Computed values

Calculations on a sheet of TaSn3Se8 (C2/m) (2 layers) with r²SCAN+D3(BJ) yield an avg. NN distance r_NN of 2.627 angstrom, a thickness d from the bottommost to the topmost atom of 9.461 angstrom and a mean interlayer spacing ⟨d⟩ of 6.202 angstrom.
With DFT (PBE), we obtain for the (112̄0) facet of AgCuBr₂ (#160) (film 6.3 angstroms in thickness) an avg. NN distance r_NN of 2.465 angstrom, a separation of the film's two opposite outermost atomic planes of 4.909 angstrom and a shortest interatomic distance of 2.315 angstrom.
Calculations on the (100) facet of NiFe (#59) (film 5.0 angstroms in thickness) with DFT (PBEsol) yield an avg. NN distance r_NN of 2.381 angstrom, a separation of the film's two opposite outermost atomic planes of 3.658 angstrom and a shortest interatomic distance of 2.360 angstrom.
With DFT (PBE), we obtain for the (100) facet of LiBe₂PbGe (#129) (film 7.9 angstroms in thickness) an avg. NN distance r_NN of 2.397 angstrom, a separation of the film's two opposite outermost atomic planes of 6.559 angstrom and a shortest interatomic distance of 2.154 angstrom.